Simulation summary

## orthorhombic Sc₂Co₂Si (space group Immm)
r2SCAN results
shortest Co–Co bond length: 2.25 Å
shortest Co–Si bond length: 2.37 Å
shortest Sc–Co bond length: 2.72 Å

## rhombohedral Pb₂DyUS₆ (space group R3)
r2SCAN+rVV10 results
shortest U–S bond length: 2.61 Å
shortest Dy–S bond length: 2.69 Å
shortest Pb–S bond length: 2.94 Å

## rhombohedral CeHO (space group R3̄m)
r2SCAN results
shortest Ce–O bond length: 2.37 Å
shortest Ce–H bond length: 2.50 Å

## tetragonal TaPt₄Be₃ (space group P4/mmm)
r2SCAN results
shortest Pt–Be bond length: 2.44 Å
shortest Ta–Ta bond length: 2.80 Å

## Tm3CuSiS7 (space group P63)
r2SCAN results
shortest Si–S bond length: 2.11 Å
shortest Cu–S bond length: 2.21 Å
shortest Tm–S bond length: 2.71 Å

## orthorhombic MnCoSb₂ (space group Pmma)
r2SCAN results
shortest Co–Sb bond length: 2.58 Å
shortest Mn–Mn bond length: 2.69 Å

## orthorhombic Sc₂MgIn₅ (space group Pbam)
r2SCAN results
shortest Mg–In bond length: 3.07 Å
shortest Sc–In bond length: 3.10 Å

## orthorhombic YbNiGa₄ (space group Cmcm)
r2SCAN results
shortest Ni–Ga bond length: 2.31 Å
shortest Ga–Ga bond length: 2.58 Å
shortest Yb–Ga bond length: 2.90 Å

## Cs2Mg2Te2Se (space group C2/m)
r2SCAN+rVV10 results
shortest Mg–Se bond length: 2.48 Å
shortest Mg–Te bond length: 2.84 Å
shortest Cs–Se bond length: 3.53 Å

## Mn3Se2S4 (space group P3m1)
r2SCAN+rVV10 results
shortest Mn–S bond length: 2.34 Å
shortest Mn–Se bond length: 2.46 Å

## rhombohedral Ra₂PrBiO₆ (space group R3̄)
r2SCAN results
shortest Bi–O bond length: 2.11 Å
shortest Pr–O bond length: 2.35 Å
shortest Ra–O bond length: 2.90 Å

## orthorhombic CsAgPaSe₃ (space group Cmcm)
r2SCAN+rVV10 results
shortest Ag–Se bond length: 2.61 Å
shortest Pa–Se bond length: 2.90 Å
shortest Cs–Se bond length: 3.59 Å

## orthorhombic Ca₄Au₃Sn (space group Pmm2)
r2SCAN results
shortest Au–Au bond length: 2.90 Å
shortest Au–Sn bond length: 2.96 Å
shortest Ca–Au bond length: 3.08 Å
shortest Ca–Sn bond length: 3.16 Å

## tetragonal CuMg₃₀TiO₃₂ (space group P4/mmm)
r2SCAN+U results
shortest Ti–O bond length: 1.95 Å
shortest Mg–O bond length: 2.01 Å
shortest Cu–O bond length: 2.20 Å

## VPdSi (space group Pnma)
r2SCAN results
shortest Pd–Si bond length: 2.36 Å
shortest V–Si bond length: 2.59 Å

## SrIrSn (space group C2/m)
r2SCAN results
shortest Ir–Sn bond length: 2.64 Å
shortest Sr–Ir bond length: 2.93 Å

## monoclinic MgZn₂Ga₆ (space group C2/c)
r2SCAN results
shortest Ga–Ga bond length: 2.48 Å
shortest Zn–Ga bond length: 2.50 Å
shortest Mg–Ga bond length: 3.03 Å

## tetragonal ScPd₅Te (space group P4/mmm)
r2SCAN results
shortest Pd–Te bond length: 2.70 Å
shortest Pd–Pd bond length: 2.80 Å
shortest Sc–Pd bond length: 2.80 Å

## monoclinic Hf₃Ni₂Si₄ (space group C2/m)
r2SCAN results
shortest Ni–Si bond length: 2.20 Å
shortest Hf–Si bond length: 2.69 Å

## triclinic CrTa₂Te₆ (space group P1̄)
r2SCAN+rVV10 results
shortest Ta–Te bond length: 2.69 Å
shortest Cr–Te bond length: 2.70 Å

## monoclinic Sr₂Cu₂Ga (space group C2/c)
r2SCAN results
shortest Cu–Ga bond length: 2.50 Å
shortest Sr–Cu bond length: 3.19 Å

## monoclinic Ba₇Sc₇F₃₄ (space group C2/m)
r2SCAN results
shortest Sc–F bond length: 1.98 Å
shortest Ba–F bond length: 2.60 Å

## K2Co3(P2O7)2·2H2O (space group P21/c)
r2SCAN+U results
shortest H–O bond length: 0.98 Å
shortest P–O bond length: 1.51 Å
shortest Co–O bond length: 2.04 Å
shortest K–O bond length: 2.67 Å

## tetragonal Sc₃NiPd₂ (space group P4/mmm)
r2SCAN results
shortest Sc–Ni bond length: 2.75 Å
shortest Sc–Pd bond length: 2.83 Å

## trigonal ScCu₈Ga₃ (space group P3m1)
r2SCAN results
shortest Cu–Cu bond length: 2.38 Å
shortest Cu–Ga bond length: 2.72 Å
shortest Sc–Cu bond length: 2.83 Å

## hexagonal TmPdSn (space group P6̄2m)
r2SCAN results
shortest Pd–Sn bond length: 2.76 Å
shortest Tm–Pd bond length: 3.00 Å

## CuZrI6 (space group C2)
r2SCAN+rVV10 results
shortest Cu–I bond length: 2.57 Å
shortest Zr–I bond length: 2.74 Å

## orthorhombic Sc₆Ru₅Si (space group Cmmm)
r2SCAN results
shortest Sc–Ru bond length: 2.73 Å
shortest Sc–Si bond length: 2.81 Å

## LaNiPdGa (space group P-6m2)
r2SCAN results
shortest Ni–Ga bond length: 2.50 Å
shortest Pd–Ga bond length: 2.58 Å
shortest La–Ni bond length: 2.91 Å
shortest La–Pd bond length: 3.03 Å

## Mg5Rh2 (space group P63/mmc)
r2SCAN results
shortest Mg–Rh bond length: 2.58 Å

## La3Ag2Ga7 (space group R-3m)
r2SCAN results
shortest Ag–Ga bond length: 2.69 Å
shortest Ga–Ga bond length: 2.72 Å
shortest La–Ga bond length: 3.24 Å
shortest La–Ag bond length: 3.28 Å

## CsRbHBr3 (space group Cmcm)
r2SCAN+rVV10 results
shortest H–Br bond length: 1.71 Å
shortest Rb–Br bond length: 3.24 Å
shortest Cs–Br bond length: 3.42 Å